Simulation summary

We ran DD-PBE0 on interstitial O in amorphous In-Ga oxide (In:Ga = 1:2) (at a site where it rests at charge 0 as a peroxide ion, with O bonded to Ga at 1.95 Å, In at 2.20 Å, and O bonded to Ga at 2.02 Å, In at 2.17 Å) (remark: a learned potential made the glass; not checked against measurements, and a related check on crystals missed; one site in one model) and found that its (2-/0) thermodynamic transition level below the conduction band edge is 1.48 eV and its (2-/0) thermodynamic transition level above the valence band edge is 2.44 eV.

When interstitial O in amorphous InGaZnO4 of low density (5.24 g/cm³) (at a site where it rests at charge 0 as a peroxide ion, with O bonded to Ga at 1.91 Å, Ga at 1.95 Å, and O bonded to In at 2.17 Å) is calculated with HSE (remark: a learned potential made the glass; not checked against measurements, and a related check on crystals missed; the RPA puts such levels lower in energy; one site in one model), the (2-/0) thermodynamic transition level below the conduction band edge is 0.97 eV.

When O-site Cl in amorphous In-Ga mixed oxide ([In]:[Ga] = 1:1) (in place of an O atom that was bonded to two Ga (1.98, 2.04 Å) and two In (2.16, 2.54 Å)) is calculated with HSE06 (relaxed in HSE06) (remark: a learned potential made the glass; not checked against measurements; one site in one model), the (-/+) thermodynamic transition level below the conduction band edge is -1.14 eV.

When a-In-Ga-Zn-O (In:Ga:Zn = 2:1:2) containing an O_i defect (at a site where it rests at charge 0 as a peroxide ion, with O bonded to Ga at 2.12 Å, In at 2.23 Å, and O bonded to Ga at 1.94 Å, Zn at 1.97 Å) is calculated with DD-PBE0 (remark: a learned potential made the glass; not checked against measurements, and a related check on crystals missed; a single hole may be bound too weakly; one site in one model), the (-/0) thermodynamic transition level below the conduction band edge is 0.60 eV, the (2-/-) thermodynamic transition level below the conduction band edge is 1.47 eV, the (-/0) thermodynamic transition level above the valence band edge is 2.61 eV and the (2-/-) thermodynamic transition level above the valence band edge is 1.75 eV.

When oxygen vacancy in amorphous In–Zn–O (In:Zn = 1:5) (independent structural model 1 with 150 atoms) is calculated with DD-PBE0 (remark: a learned potential made the glass; not checked against measurements; corrected for the glass's own relaxation), the E$_{CBM}$ − ε(+2/0), each charge state in its own ground-state site is 0.14 eV.

We ran HSE on N_O in amorphous In-Ga-Zn-O (In:Ga:Zn = 1:4:1) (on a threefold-coordinated O site with Ga (1.82, 1.83 Å) and Zn (2.02 Å) neighbors in the pristine host) (remark: a learned potential made the glass; not checked against measurements, and a related check on crystals missed; a single hole may be bound too weakly; one site in one model) and found that its (-/0) thermodynamic transition level below the conduction band edge is 0.53 eV and its (-/0) thermodynamic transition level above the valence band edge is 2.46 eV.

When O-site Cl in amorphous In-Zn mixed oxide ([In]:[Zn] = 1:1) (O site originally coordinated by Zn (1.93 Å) and three In (2.11, 2.13 and 2.62 Å)) is calculated with HISS (remark: a learned potential made the glass; not checked against measurements; one site in one model; includes a lasting rearrangement of the glass; in a larger cell the conduction band may take its electrons), the (-/+) thermodynamic transition level below the conduction band edge is -0.99 eV.

When Cl_O in amorphous In-Ga-Zn-O (In:Ga:Zn = 4:1:1) (O site originally coordinated by Zn (1.96 Å) and three In (2.09, 2.14 and 2.20 Å)) is calculated with DD-PBE0 (remark: a learned potential made the glass; not checked against measurements; one site in one model; the ion has left its site, so it's more like an interstitial near a neutral vacancy; includes a lasting rearrangement of the glass), the (-/+) thermodynamic transition level below the conduction band edge is -0.69 eV.

We ran r²SCAN on interstitial H in amorphous In-Ga oxide (In:Ga = 3:1) (180-atom sample no. 5) (remark: a learned potential made the glass; not checked against measurements; the RPA puts such levels lower in energy) and found that its (+1/-1) transition level below the conduction band minimum (most stable site for each charge state, hydride only for charge -1) is -1.41 eV.

When the nitrogen-on-oxygen substitutional defect in Ga$_{2}$O$_{3}$ (amorphous) (at the position of a host O atom formerly bound to Ga (1.83 Å), Ga (1.93 Å) and Ga (1.95 Å)) is calculated with HSE06 (relaxed in HSE06) (remark: a learned potential made the glass; not checked against measurements, and a related check on crystals missed; the RPA puts such levels lower in energy; one site in one model), the (-/+) thermodynamic transition level below the conduction band edge is 1.64 eV.

We ran HISS on a-In-Zn-O (In:Zn = 1:3) containing an O_i defect (at a site where it rests at charge 0 as a peroxide ion, with O bonded to Zn at 2.08 Å, In at 2.27 Å, and O bonded to Zn at 2.02 Å, Zn at 2.02 Å, Zn at 2.05 Å) (remark: a learned potential made the glass; not checked against measurements, and a related check on crystals missed; a single hole may be bound too weakly; one site in one model; includes a lasting rearrangement of the glass) and found that its (-/0) thermodynamic transition level below the conduction band edge is 0.26 eV, its (2-/-) thermodynamic transition level below the conduction band edge is 1.70 eV, its (-/0) thermodynamic transition level above the valence band edge is 2.55 eV and its (2-/-) thermodynamic transition level above the valence band edge is 1.11 eV.

When F_O in amorphous In-Ga-Zn-O (In:Ga:Zn = 2:1:3) (O site originally coordinated by three In (2.10, 2.10, 2.26 Å) and one Zn (2.17 Å)) is calculated with DD-PBE0 (remark: a learned potential made the glass; not checked against measurements; one site in one model), the (-/+) thermodynamic transition level below the conduction band edge is -0.99 eV.

When O-site N in amorphous In-Ga mixed oxide ([In]:[Ga] = 1:5) (at the position of a host O atom formerly bound to Ga (1.83 Å), Ga (1.95 Å) and Ga (1.95 Å)) is calculated with HISS (remark: a learned potential made the glass; not checked against measurements, and a related check on crystals missed; a single hole may be bound too weakly; one site in one model), the (0/+) thermodynamic transition level below the conduction band edge is 1.71 eV, the (-/0) thermodynamic transition level below the conduction band edge is 0.77 eV, the (0/+) thermodynamic transition level above the valence band edge is 2.41 eV and the (-/0) thermodynamic transition level above the valence band edge is 3.35 eV.

We ran r²SCAN on N_O in amorphous In-Ga-Zn-O (In:Ga:Zn = 5:1:3) (in place of an O atom that was bonded to two Zn (1.90, 2.10 Å) and two In (2.11, 2.15 Å)) (remark: a learned potential made the glass; not checked against measurements, and a related check on crystals missed; the RPA puts such levels lower in energy; one site in one model) and found that its (-/+) thermodynamic transition level below the conduction band edge is 0.46 eV.

When interstitial O$_{2}$ in an amorphous In–Ga–Zn oxide with atomic ratio In:Ga:Zn = 5:1:6 (at a site beside a void where it rests at charge 0 as a triplet O2 molecule, with O bonded to Zn at 2.41 Å, and O bonded to Zn at 2.44 Å, Zn at 2.47 Å) is calculated with HSE06 (relaxed in HSE06) (remark: a learned potential made the glass; not checked against measurements, and a related check on crystals missed; one site in one model), the (2-/0) thermodynamic transition level below the conduction band edge is 0.38 eV, the (-/0) thermodynamic transition level below the conduction band edge is 0.65 eV and the (2-/-) thermodynamic transition level below the conduction band edge is 0.11 eV.

When interstitial O in amorphous In-Ga oxide (In:Ga = 2:1) (at a site where it rests at charge 0 as a peroxide ion, with O bonded to In at 2.14 Å, In at 2.15 Å, and O bonded to In at 2.27 Å, In at 2.28 Å, In at 2.63 Å) is calculated with HSE06 (relaxed in HSE06) (remark: a learned potential made the glass; not checked against measurements, and a related check on crystals missed; one site in one model; includes a lasting rearrangement of the glass; a lower form of another sort isn't counted), the (-/0) thermodynamic transition level below the conduction band edge is -0.19 eV and the (-/0) thermodynamic transition level above the valence band edge is 2.53 eV.